Task: estimate the vdW-DF2 result for neutral antisite Sn on the Se sublattice (site 3 of 8) in TiSn$_{2}$PtSe$_{8}$ (P1) (24-atom cell, from the pure elements) (remark: doubtful: it includes the strain energy of another functional's geometry).
Answer: formation energy 0.60 eV

Q: What does GGA-PBEsol give for Na2AuCoO4 (Amm2) (remark: not the ground state)?
A: The elastic Debye temperature is 251.6 K.

Q: What does HSE give for Ta$_{4}$CN(010) (C2/m) (9.3 Å film) (remark: doubtful: it includes the strain energy of another functional's geometry)?
A: The surface energy is 3.45 J/m2.

Task: estimate the PET-OMAD-S (machine-learned potential) result for LaScLu$_{2}$S$_{6}$ (Pmn2$_{1}$).
Answer: volume 22.2 Å³/atom

Task: estimate the r²SCAN result for a Ca dopant on an Y site (8-fold site) in LaY$_{3}$Ag$_{2}$ (P4/mmm) (1 in 12).
Answer: substitution energy 0.04 eV

Q: What does HSE give for In$_{3}$Ga$_{2}$As$_{2}$Sb$_{3}$(11$\bar{2}$0) (R3m) (8.8 Å film)?
A: The ionization energy is 5.04 eV.

Q: What does r2SCAN+rVV10 give for RuCuAl$_{4}$ (I4/mmm)?
A: The density of states within about 0.4 eV of the Fermi level is 0.432 states/eV per atom.

Task: estimate the r²SCAN result for a (001)-oriented slab of ordered LaP$_{0.8}$As$_{0.2}$ (about 11 Å thick ({110} on the underlying cubic axes), with Sc for the outermost La).
Answer: work function 4.45 eV